First-principles data

When a scandium-for-carbon substitution in 3C-silicon carbide (q = +1, Sc relaxed off-site to a vacancy–interstitial-like geometry, no electron–phonon scattering, defect density 1e20 cm⁻³) is calculated with HSE06 (partly with r2SCAN force constants) + T-matrix and Boltzmann transport (remark: the same calculation in r2SCAN missed its lab check on dopants that give free carriers; may not be converged in the phonon mesh; from a small supercell, whose images affect the defect strongly), the LTC at room temperature with the defect modelled solely by its mass difference ΔM is 330 W/(m K).